Computed values

Crystal & Case & Functional & Remark & Vertical ionization energy from occupied level 10 (counted from the HOMO, degenerate levels as one) [eV] & Vertical ionization energy from occupied level 11 (counted from the HOMO, degenerate levels as one) [eV] & Vertical ionization energy from occupied level 12 (counted from the HOMO, degenerate levels as one) [eV] & Vertical ionization energy from occupied level 13 (counted from the HOMO, degenerate levels as one) [eV] \\
\hline
gaseous GeCl2I2 & name: dichlorodiiodogermane & G0W0@ωB97X-D3(BJ)//ωB97X-D3(BJ) & not checked against measurements & 21.8 & 22.4 & 25.3 & 26.1 \\